First-principles data

intermetallic Co$_6$Cu [P$\bar{3}$m1]
functional: GGA-PBEsol
atomic volume: 10.5 Å3/atom

GeTiO4 [P321], on the lattice of GeSiO4
functional: HSE03
calculated lowest direct bandgap: 5.321 eV